DFT results

We ran r2SCAN meta-GGA on Mn$_{2}$GaCr$_{3}$S$_{8}$ in R$\bar{3}$m, no. 166 and found that its maximum phonon wavenumber is 384 1/cm, its frequency of the highest longitudinal optical (LO) mode at the Γ point is 378 1/cm, its average phonon wavenumber is 237 1/cm, its Debye temperature Θ$_{D}$ based on the mean phonon frequency ⟨ω⟩ is 455 K, its largest frequency gap in the phonon band structure is 0 1/cm and its energy of zero-point lattice vibrations is 44.1 meV/atom.